Computed values

According to r²SCAN+rVV10, the etch step *NH2 + *NH → *N + NH3(g) (NH3 forming from NH2 and a neighbouring NH; once the site has reacted with 3 HCl) on bare TiN(100) (1.16 nm² cell) (remark: the saddle covers only a later part of the step) has a N-H separation at the saddle point (bond formed in the reaction) of 1.51 Å, an interatomic N-H distance in the activated complex (bond cleaved by the reaction) of 1.19 Å, a N-Ti distance at the transition state, a bond that the reaction breaks, shorter of two of 2.05 Å, a N-Ti interatomic distance at the saddle point, longer of two bonds the reaction breaks of 3.84 Å and a lower bound on the imaginary frequency of the transition state of 888 1/cm. According to optB88-vdW//rev-vdW-DF2, the reaction SiCl2OC(CH3)(CHC(CH3)(O))* → acac* + SiCl2* on Co/Si-terminated CoSi(100) (acac: acetylacetonate) (remark: not checked against measurements) has a ΔE_rxn (species adsorbed separately) of 0.80 eV. At the ωB97M-V/C-PCM//B3LYP-D4 level, F⁻-induced Si–Si bond scission in the silicon model cluster SiH2F–SiH3 in water (3 additional explicit H₂O, etchant at 1 mol L⁻¹, associative reaction path) (remark: this method missed its lab check; no saddle was found, so a constrained structure stands in for it) shows an activation free energy from the separated reactants to the first transition state (Si–F bond formation) at 25 °C of 35.4 kJ/mol and a G_rel of the 3rd TS (Si-O bond-forming step, T = 25 °C, zero at separated reactants) of 58.1 kJ/mol. According to optB88-vdW//r²SCAN+rVV10, the reaction Hf(NEtMe)4 → Hf(NEtMe)3* + NEtMe* (Hf(NEtMe)4 = tetrakis(ethylmethylamido)hafnium) on ruthenium (0001) surface with an ordered (2×2) oxygen adlayer in hcp hollows at 1/4 monolayer coverage (simulation cell cross-section 1.01 nm²) (remark: r2SCAN+rVV10 missed its lab check on barriers; crowded by its periodic images) has an activation energy E_a referenced to the adsorbed state of 0.15 eV and a TS energy relative to separated reactants of -2.69 eV. According to ωB97X-D3(BJ), the gas-phase ligand exchange SiH2Cl2 + Zn(C2H5)2 → SiHCl2CH2CH3 + ZnH(C2H5) has a S(TS) − S(separated reactants) at 298 K and 1 bar on the singlet spin surface of -187.5 J/(mol K) and a zero-point energy correction to the activation enthalpy from separated reactants (singlet pathway) of 3.9 kJ/mol. At the DFT-r2SCAN level, the 8 O atoms (those within 4 Å of the defect) at an O vacancy (charge 0; the missing O was bonded to 2 Ga and 1 Zn; nearest metals Ga at 1.7 Å, Ga at 1.8 Å, Zn at 1.9 Å, Zn at 2.9 Å and Zn at 3.6 Å) in underdense amorphous InGaZnO4 of density 5.24 g/cm³ (remark: not checked against measurements; a learned potential made the glass) shows a mean O 1s binding energy shift in the initial-state approximation, relative to the same atoms without the defect of 0.05 eV. At the scalar-relativistic r²SCAN level, an isolated pair of neutral Se and Zr atoms (lowest electronic state found, head-on collision, by centre-of-mass energy) (remark: not checked against measurements) shows a distance of closest approach at 300 eV of 0.864 Å, a distance of closest approach at 1000 eV of 0.622 Å and a distance of closest approach at 3000 eV of 0.4444 Å. At the r²SCAN+rVV10//rev-vdW-DF2 level, MoNF3 bound to the (001) face of β-Mo2N terminated by both molybdenum and nitrogen (remark: the same calculation in rev-vdW-DF2 missed its lab check) shows a formation energy relative to Mo(s), HF(g), NH3(g) and H2(g) of -4.72 eV. According to transition-state theory on r²SCAN+rVV10, the reaction Si-H* + PCl3 → Si-PCl2* + HCl on Si(110) covered by a monolayer of hydrogen (one atom bound to each uppermost Si) (1.25 nm² supercell, gas pressure 10 Pa) (remark: this method missed its lab check on sticking probabilities; with estimated vibrations) has a log10 of the frequency factor for reaction of the adsorbed molecule in s⁻¹ at 250 °C of 12.6 and a log10[k(250 °C)/s⁻¹] for the adsorbed precursor state reacting of -6.3. At the r²SCAN+rVV10 level, the reaction MoO2Cl2 → MoO2Cl* + Cl* on bare CoSi2(111), ending in a Si-Co-Si trilayer (1.10 nm² cell) (remark: other bonds change too) shows a transition-state Bader charge of the reacting Si atom of 0.80 e, a transition-state Bader charge of the reacting Mo atom of 1.28 e and a transition-state Bader charge of the reacting Cl atom of -0.70 e. At the PBE0-D3(BJ) on r²SCAN+rVV10 geometries level, the reaction Si-O + H2O → Si-OH + H-O of one molecule with one Si-O bond in Si32C16O48H32 model of organosilicate glass (SiCOH) in which one bridge in four is CH2 (at a typical Si–O–Si linkage of 131°, breaking bond 1.64 Å, target Si bonded to 2 O and 2 C, leaving O to 2 Si) (remark: barely checked against measurements; the glass is a bond-switching model; probably about 0.2 eV too low, to judge by coupled cluster on molecules; the highest of 2 saddles) shows a transition-state energy relative to the gas-phase molecule and pristine glass of 1.47 eV and an energy barrier relative to the most stable pre-reaction complex at the bond of 2.01 eV. At the PBEsol ΔSCF on r²SCAN geometries level, the complex formed by F substituting for O and an interstitial H atom in α-Al2O3 (space group No. 167) (charge -2, atom: F with 2 Al at 1.71 to 1.83 Å and 1 O at 2.22 Å, part of the defect) (remark: such values missed their lab check, which had only other elements) shows a F 1s core-level binding energy shift relative to substitutional F on the O site in charge state +1 of -3.38 eV.